Simulation summary

We ran DD-PBE0 on HSE06 geometries on Sb on Si's site next to a vacancy of Si in diamond cubic Si [Fd-3m] (charge -2, spin 1/2, about D3d symmetry, nucleus: Si with 4 Si at 2.34 to 2.37 Å, 2.34 Å from the atom with the most spin, mean of 12 alike) (remark: probably depends on the cell's size; sensitive to the k-mesh; the isotropic part lacks core polarization) and found that its ²⁹Si isotropic hyperfine coupling constant is 3.84 MHz and its A_dip(²⁹Si) (A∥ = A_iso + 2A_dip) is 0.27 MHz.